AgCoO2 (R-3m), +1.5% shear strain between [0001] and [11-20] | DFT (PBEsol) | mean distance to the closest neighbouring atom: 1.949 Å | shortest bond length from Ag to its first coordination sphere: 2.116 Å | distance from Ag to its farthest first-shell neighbor: 2.116 Å
TaNbN2 (#187), +3.6% biaxial strain in the (10-10) plane, other dimensions held | DFT (PBEsol) | mean distance to the closest neighbouring atom: 2.227 Å | shortest bond length from Ta to its first coordination sphere: 2.225 Å | distance from Ta to its farthest first-shell neighbor: 2.255 Å